DFT results

Calculations on the band of the C-C stretch of CH3 bonded to C (mixed with the N-C stretch of CH3 bonded to N; one mode per cell) at the reacting site before the step O-H* + O-Hf(NEtMe)3* → (O)2Hf(NEtMe)2* + HNEtMe (earlier: Hf(NEtMe)4 binds at O-H and loses NEtMe as HNEtMe) on amorphous SiO2 with 4.1 OH per nm² (1.5 nm² cell) with r2SCAN+rVV10 (remark: such values missed their lab check in r2SCAN+rVV10; one small patch, and a learned potential made the glass) yield a harmonic normal-mode frequency of 1037 1/cm. With PBEsol, we obtain for the band of the bend of SiH bonded to three Si (4 modes per cell) at the reacting site after the step Si-H* + SiMe3(NMe2) → Si-SiMe3* + HNMe2 on Si(110), with one H on each top Si atom (1.3 nm² cell) (remark: the product may have lower forms) an intensity-weighted band centre (harmonic) of 590 1/cm. Calculations on the band of the bend of OH bonded to three In (the lower in wavenumber of 2 such; 3 modes per cell) at the reacting site before the step O-H* + HfCl4 → O-HfCl3* + HCl on hydroxylated cubic bixbyite In2O3(111) at a bridging OH coverage of 3.4 per nm² (1.8 nm² surface cell) with PBEsol (remark: such values missed their lab check in r2SCAN+rVV10) yield an intensity-weighted band centre (harmonic) of 563 1/cm. With r2SCAN+rVV10, we obtain for a gain peak (mostly the O-H stretch of hydrogen-bonded OH bonded to two Hf; the higher in wavenumber of 2 such) in the infrared difference spectrum (after less before, reacting groups only, field normal to the surface, 20 cm-1 line width) of the step O-H* + Hf(OMe)4 → O-Hf(OMe)3* + MeOH on hydroxylated (-111) surface of monoclinic HfO2 with 2.3 terminal OH/nm² and 2.3 bridging OH/nm² (1.3 nm² surface cell) (remark: such values missed their lab check in r2SCAN+rVV10; the product may have lower forms) a harmonic normal-mode frequency of 3475 1/cm. Calculations on the band of the bend of SiH bonded to two Cl and Ge (the lower in wavenumber of 2 such; one mode per cell) at the reacting site after the step SiH2Cl2(g) → SiHCl2* + H* (at two bonded surface atoms (bare Ge and bare Ge)) on otherwise H-covered Ge(110) (1.4 nm² cell) with r2SCAN+rVV10 (remark: the product may have lower forms) yield a harmonic normal-mode frequency of 741 1/cm and a harmonic band position after H → D exchange of 558 1/cm. Calculations on the P–vacancy complex (P_Si–Va_Si) in β-Si3N4 (No. 176) (charge -3, Cs symmetry, local vibrational mode: the 2nd highest of 3 found about its light atoms, mostly of atoms other than the defect's P, in a phonon gap) with PBEsol at r2SCAN's lattice (remark: its lab check passed, but had no case like this; further local modes may be missing) yield a mode frequency (harmonic) of 789 1/cm. With r2SCAN, we obtain for C on Al's site next to Y on Al's site in alpha-Al2O3 (R-3c) (charge +1, C1 symmetry, local vibrational mode: the highest of 3) (remark: its lab check passed, but had no case like this) a mode frequency (harmonic) of 1427 1/cm and a harmonic frequency with ¹³C substituted for ¹²C at the defect C atom of 1386 1/cm. With r2SCAN+rVV10, we obtain for a loss peak (mostly the O-H stretch of OH bonded to two Zr) in the infrared difference spectrum (after less before, reacting groups only, field normal to the surface, 20 cm-1 line width) of the step O-H* + SiMe3(NMe2) → O-SiMe3* + HNMe2 on hydroxyl-covered monoclinic ZrO2(-111) with 4.5 bridged OH groups per nm² (1.3 nm² surface cell) (remark: such values missed their lab check in r2SCAN+rVV10; the product may have lower forms) a harmonic normal-mode frequency of 3777 1/cm. With HSE06 at r2SCAN's lattice, we obtain for the Si–H complex (Si_As–H_i) in ZB GaAs (charge 0, nearly C3v symmetry, local vibrational mode: the 3rd highest of 6, mainly a stretch of Ga-Si) a vibrational wavenumber in the harmonic approximation using a cell with 64 sites and a single k point of 415 1/cm. Calculations on the band of the scissor of CH2 bonded to C and three Ru (one mode per cell) at the reacting site before the step Et* + H* → C2H6 (earlier: C2H6 dissociates at a bond to H) on bare ruthenium (0001) substrate (1.0 nm² surface cell) with rev-vdW-DF2 (remark: such values missed their lab check in r2SCAN+rVV10) yield a harmonic normal-mode frequency of 1134 1/cm. Calculations on the band of the rock of NH2 bonded to Si (mixed with the bend of OH bonded to Si; the lower in wavenumber of 2 such; one mode per cell) on amorphous Si2N2O with 1.7 NH2, 3.4 OH and 3.4 NH per nm² (1.2 nm² cell) with rev-vdW-DF2 (remark: such values missed their lab check in r2SCAN+rVV10; one small patch, and a learned potential made the glass) yield a harmonic normal-mode frequency of 834 1/cm. With PBEsol, we obtain for the band of the rock of CH3 bonded to Si (mixed with the rock of NH2 bonded to Al; the 2nd highest in wavenumber of 3 such; 2 modes per cell) at the reacting site after the step N-H* + SiMe3(NMe2) → N-SiMe3* + HNMe2 on (10-10) face of AlN whose topmost Al atoms each carry one NH2 and whose topmost N atoms each carry one H (0.9 nm² surface cell) (remark: the product may have lower forms) an intensity-weighted band centre (harmonic) of 730 1/cm. With r2SCAN, we obtain for the B–H complex (B_Si–H_i) in HfSiO4 (No. 141) (charge 0, C1 symmetry, local vibrational mode: the highest of 4, mainly a stretch of O-H) a mode frequency (harmonic) of 3646 1/cm, a harmonic wavenumber with deuterium substituted for the hydrogen atom of the defect of 2653 1/cm and an ω_harm (¹⁶O→¹⁸O, one O at 0.97 Å from defect H) of 3634 1/cm. With RPBE at r2SCAN's lattice, we obtain for interstitial H in zinc-blende SiGe (F-43m) (an ordered alloy, charge -1, C3v symmetry, local vibrational mode: the 3rd highest of 3, mostly of atoms other than the defect's H, 2-fold degenerate) a vibrational wavenumber in the harmonic approximation using a cell with 64 sites and a single k point of 421 1/cm. Calculations on In on Ga's site next to interstitial H in wurtzite GaN (P63mc) (charge +1, Cs symmetry, local vibrational mode: the 4th highest of 6, mostly of atoms other than the defect's H, in a phonon gap) with r2SCAN (remark: its lab check passed, but had no case like this) yield a mode frequency (harmonic) of 453 1/cm and a harmonic wavenumber after ¹⁴N → ¹⁵N isotope substitution at an N site 1.03 Å from the defect H atom of 442 1/cm. With HSE06 at r2SCAN's lattice, we obtain for the Si–H complex (Si_C–H_i) in 4H-SiC (4H polytype, charge -1, Cs symmetry, local vibrational mode: the highest of 3, mainly a stretch of Si-H) a mode frequency (harmonic) of 1936 1/cm. Calculations on the Sn–H complex (Sn_Zn–H_i) in wurtzite ZnO (No. 186) (charge +1, Cs symmetry, local vibrational mode: the 2nd highest of 4, a bend or wag of H across its bond to O) with RPBE at r2SCAN's lattice yield a mode frequency (harmonic) of 877 1/cm. Calculations on the band of the in-plane vibration of H bonded to three Mo (the higher in wavenumber of 2 such; one mode per cell) at the reacting site before the step Cl* + H* → HCl (earlier: HCl dissociates at a bond to H) on bare Mo(110) (1.1 nm² cell) with rev-vdW-DF2 (remark: such values missed their lab check in r2SCAN+rVV10) yield a harmonic normal-mode frequency of 878 1/cm. With HSE06 at r2SCAN's lattice, we obtain for a Si-on-Hf substitution in ordered Hf0.5Zr0.5O2 (No. 7) (polar orthorhombic phase, Hf and Zr in alternate (001) planes, charge 0, C1 symmetry, local vibrational mode: the 2nd highest of 3) (remark: its lab check passed, but had no case like this; the structure may be metastable in r2SCAN) a mode frequency (harmonic) of 939 1/cm.